MS-B86bl run on Y3Co2 [P-3m1] (remark: doubtful: it includes the strain energy of another functional's geometry) finished: formation energy = 0.00 eV per atom
r2SCAN run on La2IrPt3Ga4 [C222], Zn substituting for Ga (site 2 of 3), 1 in 12 finished: substitution energy = 0.47 eV
optB86b-vdW run on monoclinic ReTl₂Cl₂Br₄ [#12], (110) slab, 11.5 Å slab (remark: not the ground state) finished: electron affinity = 5.04 eV
PBEsol run on Sb2Se3, Bi substituting for Se (site 1 of 2) in a sheet, 1 in 18 finished: substitution energy = 1.28 eV
TM run on triclinic W₂O₃I₂Br₂ [#1] (remark: doubtful: it includes the strain energy of another functional's geometry) finished: formation energy = -1.24 eV per atom
optPBE-vdW run on ZrAu2Al [Fm-3m], (110) surface, 4.6 Å film (remark: doubtful: it includes the strain energy of another functional's geometry) finished: surface energy = 1.23 J/m²
vdW-DF2 run on trigonal Y₂CaTe₃ [#164], (11-20) slab, 8.7 Å slab finished: work function = 3.48 eV
WC run on orthorhombic NbK₃Se₂Te₂ [#42], (110) slab, 20.2 Å slab finished: theoretical smallest direct gap = 1.349 eV
PBEsol run on orthorhombic Ba₂SeTe [#59], (100) slab, 11.9 Å slab finished: ionization energy = 3.88 eV
r2SCAN run on tetragonal Pd₄Pt₅Ru [#123], (101) slab, 10.8 Å slab finished: work function = 4.99 eV
PBEsol run on hexagonal Al₃Ni₂W₃ [#189] finished: density of states within about 0.4 eV of the Fermi level = 0.829 states/eV per atom
r2SCAN run on Ag2AuIn [P3m1], (11-20) surface, 6.0 Å film finished: surface energy = 0.63 J/m²
r2SCAN run on orthorhombic BiNi [#63], Mn_{Ni}, 1/12 substitution finished: density of states within about 0.4 eV of the Fermi level = 0.611 states/eV per atom, spin polarisation near the Fermi level = -6.21 %, net spin moment of the cell = 4.476 μB, largest spin moment on one atom = 3.948 μB
LDA run on Mg4PdAl [I422], (100) surface, 13.4 Å film finished: theoretical band gap = 0.00 eV
WC run on CaYTeSe [R3m], (11-20) surface, 8.4 Å film finished: work function = 2.92 eV
PBEsol run on tetragonal Cu₂Fe₄ScZr₅ [#139] finished: energy of mixing from Sc3Fe2Cu and Zr3Fe2Cu in the P4/mmm structure = -5.798 meV/atom